compound	space group	theory	volume [Å³ per atom]
YSbO4	P2/c	GGA-PBE	13.0
Cd4TeSe3	P-43m	Stillinger-Weber (force field)	29.2